First-principles data

hybrid DFT (HSE06) run on Ti3TaNb2GeSi2 in Amm2, orthorhombic finished: electronic DOS in a window of about ±0.2 eV centered on the Fermi energy = 0.450 states/eV per atom
sX-LDA run on Au2Al in P63/mmc, hexagonal finished: electronic DOS in a window of about ±0.2 eV centered on the Fermi energy = 0.198 states/eV per atom